Computed values

compound & case & theory & remark & result \\
\hline
ligand-exchange pathway from YCl$_{3}$ + SiH$_{2}$I$_{2}$ to YCl$_{2}$I + SiH$_{2}$ClI in the gas phase & - & transition-state theory with Eckart tunneling on ωB97M-V//ωB97X-D3(BJ) & not checked against measurements & decadic logarithm of the reaction rate constant in cm³ per molecule per second at 100 °C in the high-pressure limit -17.0; decadic logarithm of the reaction rate constant in cm³ per molecule per second at 200 °C in the high-pressure limit -16.5; decadic logarithm of the reaction rate constant in cm³ per molecule per second at 300 °C in the high-pressure limit -16.3; decadic logarithm of the reaction rate constant in cm³ per molecule per second at 400 °C in the high-pressure limit -16.0 \\
ligand-exchange pathway from SiHCl$_{3}$ + In(CH$_{3}$)$_{3}$ to SiHCl$_{2}$CH$_{3}$ + In(CH$_{3}$)$_{2}$Cl in the gas phase & - & transition-state theory with Eckart tunneling on PBE0-D3(BJ)//ωB97X-D3(BJ) & not checked against measurements & decadic logarithm of the reaction rate constant in cm³ per molecule per second at 100 °C in the high-pressure limit -26.2; decadic logarithm of the reaction rate constant in cm³ per molecule per second at 200 °C in the high-pressure limit -24.0; decadic logarithm of the reaction rate constant in cm³ per molecule per second at 300 °C in the high-pressure limit -22.5; decadic logarithm of the reaction rate constant in cm³ per molecule per second at 400 °C in the high-pressure limit -21.5 \\
the gas-phase silylation MoCp2Cl2 + SiH4 → Mo(SiH3)CpCl2 + CpH & - & transition-state theory with Eckart tunneling on PBE0-D3(BJ)//ωB97X-D3(BJ) & not checked against measurements; needs a change of spin, so may be far slower; another path, which needs no crossing of spins, may set the rate & log10 of the high-pressure-limit rate constant (cm³ molecule⁻¹ s⁻¹) for the triplet pathway at 100 °C -35.8; log10 of the high-pressure-limit rate constant (cm³ molecule⁻¹ s⁻¹) for the triplet pathway at 200 °C -30.9; log10 of the high-pressure-limit rate constant (cm³ molecule⁻¹ s⁻¹) for the triplet pathway at 300 °C -27.7; log10 of the high-pressure-limit rate constant (cm³ molecule⁻¹ s⁻¹) for the triplet pathway at 400 °C -25.4 \\
ligand-exchange pathway from TiH(CH$_{3}$)Cl$_{2}$ + SiH$_{4}$ to TiH$_{2}$(CH$_{3}$)Cl + SiH$_{3}$Cl in the gas phase & - & transition-state theory with Eckart tunneling on PW6B95-D3(BJ)//ωB97X-D3(BJ) & not checked against measurements & decadic logarithm of the reaction rate constant in cm³ per molecule per second at 100 °C in the high-pressure limit -27.8; decadic logarithm of the reaction rate constant in cm³ per molecule per second at 200 °C in the high-pressure limit -24.7; decadic logarithm of the reaction rate constant in cm³ per molecule per second at 300 °C in the high-pressure limit -22.7; decadic logarithm of the reaction rate constant in cm³ per molecule per second at 400 °C in the high-pressure limit -21.3 \\
ligand-exchange pathway from MoBr$_{4}$ + SiH(CH$_{3}$)$_{3}$ to MoHBr$_{3}$ + SiBr(CH$_{3}$)$_{3}$ in the gas phase & - & transition-state theory with Eckart tunneling on PBE0-D3(BJ)//ωB97X-D3(BJ) & not checked against measurements & decadic logarithm of the reaction rate constant in cm³ per molecule per second at 100 °C in the high-pressure limit -23.0; decadic logarithm of the reaction rate constant in cm³ per molecule per second at 200 °C in the high-pressure limit -21.3; decadic logarithm of the reaction rate constant in cm³ per molecule per second at 300 °C in the high-pressure limit -20.1; decadic logarithm of the reaction rate constant in cm³ per molecule per second at 400 °C in the high-pressure limit -19.2 \\
ligand-exchange pathway from MoO$_{2}$Cl$_{2}$ + SiF$_{4}$ to MoO$_{2}$ClF + SiClF$_{3}$ in the gas phase & - & transition-state theory with Eckart tunneling on PBE0-D3(BJ)//ωB97X-D3(BJ) & not checked against measurements & decadic logarithm of the reaction rate constant in cm³ per molecule per second at 100 °C in the high-pressure limit -29.5; decadic logarithm of the reaction rate constant in cm³ per molecule per second at 200 °C in the high-pressure limit -26.4; decadic logarithm of the reaction rate constant in cm³ per molecule per second at 300 °C in the high-pressure limit -24.3; decadic logarithm of the reaction rate constant in cm³ per molecule per second at 400 °C in the high-pressure limit -22.8 \\
homogeneous gas reaction in which PtCl2(CO)2 oxidatively adds HF to afford PtHCl2F(CO)2 & - & transition-state theory with Eckart tunneling on PW6B95-D3(BJ)//ωB97X-D3(BJ) & the same calculation in ωB97M-V missed its lab check on rates; a far lower saddle may exist; may be far slower at low pressure & decadic logarithm of the reaction rate constant in cm³ per molecule per second at 100 °C in the high-pressure limit -54.9; decadic logarithm of the reaction rate constant in cm³ per molecule per second at 200 °C in the high-pressure limit -46.0; decadic logarithm of the reaction rate constant in cm³ per molecule per second at 300 °C in the high-pressure limit -40.2; decadic logarithm of the reaction rate constant in cm³ per molecule per second at 400 °C in the high-pressure limit -36.1 \\
the gas-phase oxygen transfer Ir(acac)(cod) + N2O → IrO(acac)(cod) + N2 & acac: acetylacetonate, cod: 1,5-cyclooctadiene & transition-state theory with Eckart tunneling on r²SCAN-D4//ωB97X-D3(BJ) & the same calculation in ωB97M-V missed its lab check on rates; needs a change of spin, so may be far slower; strong spin-orbit coupling is left out; a far lower saddle may exist & log10 of the high-pressure-limit rate constant (cm³ molecule⁻¹ s⁻¹) for the triplet pathway at 100 °C -32.6; log10 of the high-pressure-limit rate constant (cm³ molecule⁻¹ s⁻¹) for the triplet pathway at 200 °C -28.4; log10 of the high-pressure-limit rate constant (cm³ molecule⁻¹ s⁻¹) for the triplet pathway at 300 °C -25.7; log10 of the high-pressure-limit rate constant (cm³ molecule⁻¹ s⁻¹) for the triplet pathway at 400 °C -23.7 \\
ligand-exchange pathway from ScBr$_{3}$ + SiCl$_{4}$ to ScBr$_{2}$Cl + SiBrCl$_{3}$ in the gas phase & - & transition-state theory with Eckart tunneling on PW6B95-D3(BJ)//ωB97X-D3(BJ) & not checked against measurements & decadic logarithm of the reaction rate constant in cm³ per molecule per second at 100 °C in the high-pressure limit -20.1; decadic logarithm of the reaction rate constant in cm³ per molecule per second at 200 °C in the high-pressure limit -19.0; decadic logarithm of the reaction rate constant in cm³ per molecule per second at 300 °C in the high-pressure limit -18.2; decadic logarithm of the reaction rate constant in cm³ per molecule per second at 400 °C in the high-pressure limit -17.7 \\
ligand-exchange pathway from MoO(CH$_{3}$)$_{3}$Cl + Al(CH$_{3}$)$_{3}$ to MoO(CH$_{3}$)$_{4}$ + Al(CH$_{3}$)$_{2}$Cl in the gas phase & - & transition-state theory with Eckart tunneling on ωB97M-V//ωB97X-D3(BJ) & not checked against measurements; a lower saddle may exist; overstated, as the saddle lies below the reactants & decadic logarithm of the reaction rate constant in cm³ per molecule per second at 100 °C in the high-pressure limit -12.8; decadic logarithm of the reaction rate constant in cm³ per molecule per second at 200 °C in the high-pressure limit -13.3; decadic logarithm of the reaction rate constant in cm³ per molecule per second at 300 °C in the high-pressure limit -13.7; decadic logarithm of the reaction rate constant in cm³ per molecule per second at 400 °C in the high-pressure limit -13.9 \\
gas-phase oxidative addition of SiH$_{2}$Cl$_{2}$ to Rh(Me-amd)(CO)$_{2}$ to give RhH(Me-amd)(SiHCl$_{2}$)(CO)$_{2}$ & Me-amd: N,N'-dimethylacetamidinate & transition-state theory with Eckart tunneling on r²SCAN-D4//ωB97X-D3(BJ) & the same calculation in ωB97M-V missed its lab check on rates; may be far slower at low pressure & decadic logarithm of the reaction rate constant in cm³ per molecule per second at 100 °C in the high-pressure limit -19.8; decadic logarithm of the reaction rate constant in cm³ per molecule per second at 200 °C in the high-pressure limit -18.9; decadic logarithm of the reaction rate constant in cm³ per molecule per second at 300 °C in the high-pressure limit -18.3; decadic logarithm of the reaction rate constant in cm³ per molecule per second at 400 °C in the high-pressure limit -17.9 \\
reaction of MoCl$_{4}$ with PH$_{3}$ to form Mo(PH$_{2}$)Cl$_{3}$ and HCl in the gas phase & - & transition-state theory with Eckart tunneling on ωB97M-V//ωB97X-D3(BJ) & this method missed its lab check on rates & decadic logarithm of the reaction rate constant in cm³ per molecule per second at 100 °C in the high-pressure limit -26.4; decadic logarithm of the reaction rate constant in cm³ per molecule per second at 200 °C in the high-pressure limit -23.6; decadic logarithm of the reaction rate constant in cm³ per molecule per second at 300 °C in the high-pressure limit -21.7; decadic logarithm of the reaction rate constant in cm³ per molecule per second at 400 °C in the high-pressure limit -20.3 \\